elementary step Ru(acac)2* + H* → Ru(acac)* + acacH* over Ru(10$\bar{1}$1), Hacac: acetylacetone (enol), acac: acetylacetonate
functional: rev-vdW-DF2
remark: this method puts whole depositions too far uphill; close to its periodic image, so may depend on the cell's size
reaction energy E$_{rxn}$, non-interacting separate adsorbates: 0.21 eV

4H-carborundum [P6$_3$mc, No. 186], N in an interstitial position, 4H polytype, charge 0, spin 1/2, about Cs symmetry, nucleus: Si with 4 C at 1.79 to 1.88 Å, 1.79 Å from the atom with the most spin, mean of 2 alike
functional: r2SCAN on HSE06 geometries
integrated spin magnetization in the atom's Voronoi volume: 0.005 electrons